When Cl substituting for B in WB (C2/c) (1 in 14) is calculated with r²SCAN, the electronic DOS in a window of about ±0.4 eV centered on the Fermi energy is 0.353 states/eV per atom.
We ran MACE-MPA-0 (machine-learned potential) on a neutral Li_i center in Sr2Zn2Sb2O (P63/mmc, #194) (42-atom cell, μi = μi(pure element)) and found that its E_form is -0.5 eV.
When Au4FBr3 (Cmm2) is calculated with HSE06+D3(BJ), the calculated maximum gap around the Fermi energy is 2.133 eV and the calculated HOMO-LUMO gap is 2.133 eV.
We ran GGA-PBEsol on the (11-20) surface of Co3AgCu3 (R3m, #160) (5.1 Å slab) and found that its electronic DOS in a window of about ±0.2 eV centered on the Fermi energy is 0.741 states/eV per atom, its degree of spin polarisation around EF is -51.48 % and its maximum local spin moment is 1.852 μ_B.
We ran r²SCAN on the (100) surface of K3F2Br (Immm) (12.8 Å film) and found that its surface energy γ is 0.3 J m⁻².
When the (001) surface of Y2FeC2 (C2/m) (11.3 Å film) is calculated with HSE (remark: doubtful), the electron work function is 2.3 eV.
We ran GGA-PBEsol on a Ru_Fe center (site 2 of 3) in Fe7Ni (P4/mmm, #123) (1 in every 28 substituted) (remark: doubtful) and found that its electronic DOS in a window of about ±0.4 eV centered on the Fermi energy is 1.342 states/eV per atom, its degree of spin polarisation around EF is 7.68 %, its total spin moment ms of the cell is 26.91 μ_B and its maximum local spin moment is 1.882 μ_B.
We ran TASK on a neutral Li interstitial in Cs2ZrBr5I (I4mm) (36-atom cell) and found that its total spin moment ms of the cell is 1 μ_B and its maximum local spin moment is 0.346 μ_B.
We ran r²SCAN on a Pb_In center in AgCd2InS4 (I-42m, #121) (1 in every 5 substituted) (remark: doubtful: the moment doesn't fit the electron count, so bands are partly filled on this k-mesh) and found that its calculated maximum gap around the Fermi energy is 0.540 eV and its calculated HOMO-LUMO gap is 0.000 eV.
We ran GGA-PBEsol on Cr2Cu2SbS6 (C2/m) and found that its longitudinal sound speed in the polycrystalline material is 4.522 km/s, its polycrystalline shear wave velocity is 2.005 km/s and its Debye temperature from elastic constants is 245.3 K.
We ran r²SCAN on a Sb_Sn center in In7Sn2 (P-31m, #162) (1 in every 6 substituted) and found that its substitutional energy is 0.1 eV.
We ran r²SCAN on a neutral In_Sc center (site 1 of 3) in YSc6InN8 (C2/m, #12) (32-atom simulation cell) and found that its mean radial shift ⟨Δr⟩ of the defect's first neighbours (negative if inward) is 0.066 Å and its largest atomic shift in the host crystal is 0.092 Å.
We ran HSEsol on the (11-20) surface of ordered Hf0.5Ti0.5Ni (R-3m, #166) (4.1 Å slab) and found that its electron work function is 3.7 eV.
We ran r²SCAN on a neutral Al_Ti center in TiAl7 (P2/m, #10) (32-atom simulation cell) and found that its mean radial shift ⟨Δr⟩ of the defect's first neighbours (negative if inward) is 0.012 Å and its largest atomic shift in the host crystal is 0.111 Å.
We ran optB88-vdW on NbCoNiAl (F-43m) and found that its electronic DOS in a window of about ±0.4 eV centered on the Fermi energy is 0.923 states/eV per atom, its degree of spin polarisation around EF is -15.05 % and its maximum local spin moment is 0.434 μ_B.
We ran HSE on ScNi4As2 (P42/mnm, #136) and found that its electronic DOS in a window of about ±0.4 eV centered on the Fermi energy is 0.486 states/eV per atom.
We ran HSE on a neutral Cr-on-Al antisite (next to 11 Al and 1 Cr) in CrAl8 (I4/mmm) (27-atom cell) (remark: doubtful) and found that its total spin moment ms of the cell is 13.97 μ_B.
When the (100) surface of SrPtZn (P4/nmm, #129) (8.7 Å slab) is calculated with GAM, the electron work function is 3.2 eV.
We ran r²SCAN on Br substituting for S in In2S2Te (I41md) (1 in 12) and found that its substitutional energy is 1.0 eV.
When LaTa2SiGeC (P4mm, #99) is calculated with r²SCAN, the calculated band gap is 0.0 eV.
We ran r²SCAN on a neutral V_In center (next to 3 As and 1 Sb) in In4NAs2Sb (R3m, #160) (32-atom simulation cell) and found that its mean radial shift ⟨Δr⟩ of the defect's first neighbours (negative if inward) is -0.365 Å and its largest atomic shift in the host crystal is 0.423 Å.
We ran HISS on Au4Cu4In (I4/m) and found that its electronic DOS in a window of about ±0.2 eV centered on the Fermi energy is 0.183 states/eV per atom.
When a neutral V_Ge center (10-fold site) in LaNi6Ge4 (P-6m2, #187) (33-atom simulation cell) is calculated with r2SCAN+SOC, the electronic DOS in a window of about ±0.4 eV centered on the Fermi energy is 0.597 states/eV per atom.
When the (001) surface of FeSbTe (P21/c, #14) (11.7 Å slab) is calculated with r²SCAN, the ionization energy is 4.7 eV.
We ran HSE on ordered CsMg0.5Cd0.5Bi (P-4m2, #115) and found that its calculated maximum gap around the Fermi energy is 0.398 eV and its calculated HOMO-LUMO gap is 0.398 eV.
When the (101) surface of La5Cu4Zn (P4/mmm, #123) (7.1 Å slab) is calculated with HSE (remark: doubtful), the electronic DOS in a window of about ±0.2 eV centered on the Fermi energy is 0.822 states/eV per atom.
When the (100) surface of TaAsO5 (P4/n, #85) (16.6 Å slab) is calculated with GGA-PBEsol, the calculated direct band gap is 2.689 eV.
We ran r²SCAN on Rb2SbF5 (rubidium pentafluoroantimonate(III)) (Cmcm, #63) (remark: doubtful) and found that its hole conductivity effective mass (directional harmonic mean) is 7.237 m₀.
We ran OFR2 on a neutral Ag vacancy (site 3 of 4) in Ag2Al (Cm) (36-atom cell, Al-rich) (remark: doubtful: it includes the strain energy of another functional's geometry) and found that its E_form is 0.8 eV.
When a neutral Ru_Zr center (site 3 of 3) in Zr5Ru6Al (Immm, #71) (24-atom cell, μi = μi(pure element)) is calculated with HSE (remark: doubtful: it includes the strain energy of another functional's geometry), the E_form is 3.4 eV.
When a neutral V_Pb center in a sheet of In2PbF4 (28-atom cell, μi = μi(pure element)) is calculated with PET-OMat-S (machine-learned potential) (remark: doubtful), the E_form is 3.0 eV.
When the (010) surface of ordered Cd0.75Zn0.25S0.75Te0.25 (Cm, #8) (6.2 Å slab) is calculated with GGA-PBEsol, the ionization energy is 5.9 eV.